GaRh2CaSi (space group I4mm), at 5 GPa | PBEsol (remark: without LO-TO splitting) | highest-frequency Γ mode without LO–TO splitting 395 cm^-1
ScAgCuSn (space group F-43m) | PBEsol | formation energy from the elements -0.32 eV per atom
AlPd (space group P213), shear strain of +2.25% between the [110] and [001] directions | r2SCAN | mean NN distance 2.555 Å | minimum first-shell coordination distance d_min of Pd 2.535 Å | maximum first-shell bond length around palladium 3.032 Å
Sn2AgHf (space group P4/mmm) | HSE06 (remark: doubtful: it includes the strain energy of another functional's geometry) | formation energy from the elements -0.10 eV per atom
AlIrRuTa (space group Pmmm) | PBEsol (remark: without LO-TO splitting) | highest-frequency Γ mode without LO–TO splitting 315 cm^-1
Al3NiW2 (space group R-3m), uniaxial strain ε = -1.5% along [0001] | HSE06 | lowest ω_opt(Γ) (< 0 if imaginary) 118.3 cm^-1
BeMgGeSiAs4 (space group I-4), at the lattice parameters of MnBeGeSiAs4 | HSE06 | calculated smallest valence-to-conduction band gap at the same k-point 1.813 eV
KAgSbCl6 (space group C2) | r2SCAN | mean bond length between the Sb site and its 6 nearest neighbours 2.537 Å